According to rVV10+SOC, HfVS2Te2 [P-3m1] has a density of states within about 0.2 eV of the Fermi energy of 0.705 states/eV per atom, a max. atomic spin moment ms of 1.422 μB and a maximum absolute site-resolved orbital moment m_orb of 0.035 μB. At the DFT-LDA level, WRuRhPt [Pmmm] (on the lattice of NbRuRhPt) shows a density of states within about 0.2 eV of the Fermi energy of 0.824 states/eV per atom and an average Fermi velocity of 3.696 10⁵ m/s. At the r2SCAN+rVV10 level, HfPt2Se6 [P-3m1] (at 8 GPa) shows a density of states within about 0.2 eV of the Fermi energy of 0.125 states/eV per atom. According to WC, YSc2GaC [P4/mmm] has a density of states within about 0.2 eV of the Fermi energy of 0.263 states/eV per atom. According to DFT (PBEsol), LiMgPdSn-type VFeCoSi (on the lattice of VFeCoGa) has a density of states within about 0.2 eV of the Fermi energy of 0.546 states/eV per atom, an average Fermi velocity of 1.927 10⁵ m/s, a spin polarization ratio near the Fermi energy of 84.05 % and a max. atomic spin moment ms of 1.089 μB. According to PBEsol+D3, CdZnGaAl2 [I4mm] has a density of states within about 0.2 eV of the Fermi energy of 0.235 states/eV per atom. According to DFT (PBEsol), MgCuO2 [Cmme] has a density of states within about 0.2 eV of the Fermi energy of 0.253 states/eV per atom. At the TM level, Nb5WSn2 [P-4m2] shows a density of states within about 0.2 eV of the Fermi energy of 1.050 states/eV per atom. At the DFT-LDA level, InAlO3 [Pm-3m] (on the lattice of LaAlO3) shows a density of states within about 0.2 eV of the Fermi energy of 0.350 states/eV per atom. At the DFT (PBEsol) level, LuZr3 [P-6m2] shows a density of states within about 0.2 eV of the Fermi energy of 1.065 states/eV per atom, an average Fermi velocity of 2.487 10⁵ m/s, a G_Hill of 42.20 GPa, an E_VRH of 108.3 GPa, a C11 of 142.6 GPa and a C12 of 46.89 GPa. At the r2SCAN meta-GGA level, Ti2VMo2 [R-3m] shows a density of states within about 0.2 eV of the Fermi energy of 1.234 states/eV per atom. At the HSE06+D3(BJ) level, ZrTe2 [R-3m] (+1% biaxial strain in the (0001) plane) shows a density of states within about 0.2 eV of the Fermi energy of 0.185 states/eV per atom, an average Fermi velocity of 5.511 10⁵ m/s, a strain energy per atom of 1.477 meV per atom and an average of the two in-plane principal stresses (tension taken as positive) of 0.920 GPa. At the r2SCAN meta-GGA level, AgCu2I4 [P-42m] (+1.2% biaxial strain in the (001) plane) (remark: doubtful: the average over energy may be far from the value at the Fermi level itself, and can even change the other way) shows a density of states within about 0.2 eV of the Fermi energy of 0.790 states/eV per atom. At the HSEsol level, CaTi2Pt2 [I4/mmm] shows a density of states within about 0.2 eV of the Fermi energy of 0.412 states/eV per atom. According to BLYP, Ni3SnN [Pm-3m] (+3% biaxial strain in the (111) plane) has a density of states within about 0.2 eV of the Fermi energy of 0.894 states/eV per atom, a strain energy per atom of 7.953 meV per atom and an average of the two in-plane principal stresses (tension taken as positive) of 3.511 GPa. According to TPSS, HfV2C2 [R-3m] has a density of states within about 0.2 eV of the Fermi energy of 0.422 states/eV per atom.